DFT results

| compound | system | theory | remark | result |
|---|---|---|---|---|
| Ga-Zn-O in the amorphous phase (Ga:Zn at. ratio 5:1) | Ga atom (bonded to 4 O; 3.95 Å from the defect) at an O vacancy (charge 0; the missing O was bonded to 3 Ga; nearest metals Ga at 1.4 Å, Ga at 1.6 Å, Ga at 2.0 Å, Ga at 2.8 Å and Zn at 3.1 Å) | r²SCAN | such values missed their lab check; a learned potential made the glass | ⁷¹Ga QCC (C_Q) 12.7 MHz; EFG asymmetry parameter η 0.63 |
| amorphous In-Ga oxide (In:Ga = 1:5) | Ga atom (bonded to 4 O; to 5 O without the defect; 2.59 Å from the defect) at an O vacancy (charge 0; the missing O was bonded to 3 Ga; nearest metals Ga at 1.9 Å, Ga at 2.2 Å, Ga at 2.4 Å, Ga at 2.6 Å and Ga at 3.9 Å) | HSE06 on r2SCAN geometries | such values missed their lab check; a learned potential made the glass; the sign means little, as η is near 1 | ⁷¹Ga QCC (C_Q) 23.9 MHz |
| non-crystalline In–Ga–Zn oxide with [In]:[Ga]:[Zn] = 2:3:1 | Ga atom (bonded to 4 O at 1.82 to 1.87 Å), defect-free, quenched sample 4 | r2SCAN with semicore states | such values missed their lab check; a learned potential made the glass | ⁷¹Ga QCC (C_Q) 17.7 MHz |
| amorphous Ga-Zn oxide (Ga:Zn = 2:1) | Ga atom (bonded to 5 O; to 4 O without the defect; 2.85 Å from the defect) at interstitial H (charge -1; as H on metal; nearest metals Zn at 1.7 Å, Ga at 1.7 Å, Ga at 2.8 Å, Ga at 3.0 Å and Ga at 3.4 Å) | LAK on r2SCAN geometries | such values missed their lab check; a learned potential made the glass; usually not the lowest form at this charge | ⁷¹Ga QCC (C_Q) 24.7 MHz |
| In-Ga-O in the amorphous phase (In:Ga at. ratio 2:1) | Ga atom (bonded to 4 O at 1.84 to 1.88 Å), defect-free, quenched sample 7 | r2SCAN with semicore states | such values missed their lab check; a learned potential made the glass | ⁷¹Ga QCC (C_Q) 32.3 MHz |
| amorphous In-Ga-Zn oxide (In:Ga:Zn = 1:4:1) | Ga atom (bonded to 4 O; to 5 O without the defect; 2.45 Å from the defect) at an O vacancy holding two H (charge 0; as two H on metals; the missing O was bonded to 2 Ga and 1 Zn; nearest metals Ga at 1.8 Å, Ga at 2.4 Å, Zn at 2.6 Å, Ga at 3.0 Å and Ga at 3.6 Å) | r²SCAN | such values missed their lab check; a learned potential made the glass; includes a lasting rearrangement of the glass | ⁷¹Ga QCC (C_Q) -25.0 MHz; EFG asymmetry parameter η 0.66 |
| amorphous In-Ga oxide (In:Ga = 1:2) | Ga atom (bonded to 4 O at 1.82 to 1.87 Å), defect-free, quenched sample 4 | r2SCAN with semicore states | such values missed their lab check; a learned potential made the glass | ⁷¹Ga QCC (C_Q) -21.2 MHz |
| Ga-Zn-O in the amorphous phase (Ga:Zn at. ratio 1:1) | Ga atom (bonded to 4 O; 3.90 Å from the defect) at an O vacancy holding one H (charge +1; as H on metal; the missing O was bonded to 1 Ga and 2 Zn; nearest metals Zn at 1.7 Å, Zn at 2.0 Å, Ga at 2.9 Å, Ga at 3.0 Å and Ga at 3.4 Å) | r²SCAN | such values missed their lab check; a learned potential made the glass | ⁷¹Ga QCC (C_Q) 15.8 MHz; EFG asymmetry parameter η 0.82 |
| amorphous Ga2O3 (a-Ga2O3) | Ga atom (bonded to 4 O at 1.82 to 1.89 Å), defect-free, quenched sample 7 | LAK on r2SCAN geometries | such values missed their lab check; a learned potential made the glass | ⁷¹Ga QCC (C_Q) -11.0 MHz |
| non-crystalline In–Ga–Zn oxide with [In]:[Ga]:[Zn] = 1:3:6 | Ga atom (bonded to 5 O; 3.42 Å from the defect) at an O vacancy holding two H (charge 0; as two H on metals; the missing O was bonded to 4 Zn; nearest metals Zn at 1.8 Å, Zn at 2.1 Å, Zn at 2.4 Å, Zn at 2.8 Å and Ga at 3.4 Å) | LAK on r2SCAN geometries | such values missed their lab check; a learned potential made the glass | ⁷¹Ga QCC (C_Q) -8.0 MHz |
| non-crystalline In–Ga–Zn oxide with [In]:[Ga]:[Zn] = 3:1:1 | Ga atom (bonded to 5 O at 1.88 to 2.16 Å), defect-free, quenched sample 5 | r2SCAN with semicore states | such values missed their lab check; a learned potential made the glass | ⁷¹Ga QCC (C_Q) 12.5 MHz |
| non-crystalline In–Ga–Zn oxide with [In]:[Ga]:[Zn] = 2:1:2 | Ga atom (bonded to 4 O; 3.86 Å from the defect) at an O vacancy holding one H (charge +1; as H on metal; the missing O was bonded to 1 In, 1 Ga and 1 Zn; nearest metals Ga at 1.7 Å, In at 2.3 Å, Zn at 2.4 Å, In at 3.3 Å and Zn at 3.3 Å) | r²SCAN | such values missed their lab check; a learned potential made the glass | ⁷¹Ga QCC (C_Q) 27.0 MHz; EFG asymmetry parameter η 0.12 |
| amorphous Ga-Zn oxide (Ga:Zn = 1:2) | Ga atom (bonded to 4 O; 3.88 Å from the defect) at interstitial H (charge +1; as a hydroxyl; nearest metals Zn at 2.3 Å, Zn at 2.4 Å, Ga at 2.5 Å, Zn at 2.8 Å and Zn at 3.0 Å) | LAK on r2SCAN geometries | such values missed their lab check; a learned potential made the glass | ⁷¹Ga QCC (C_Q) -18.0 MHz |